First-principles data

crystal & system & theory & Ir 4f7/2 binding energy (referenced to the Fermi level, calibrated to one measured line) [eV] & Ir 4f7/2 CLS relative to the substrate component [eV] & initial-state part of BE(Ir 4f7/2) − BE(substrate Ir 4f7/2) [eV] & Ir 4f7/2 XPS shift due to final-state effects, measured from the substrate's own peak [eV] \\
\hline
p(2×2)-O/Ir(111) (0.25 ML, fcc hollow) & surface Ir atom (bonded to O and 9 Ir; 1.2 Å below the surface's top heavy atom; one of 12 alike) & r2SCAN ΔSCF on r2SCAN+rVV10 geometries & 60.71 & -0.10 & -0.12 & 0.02 \\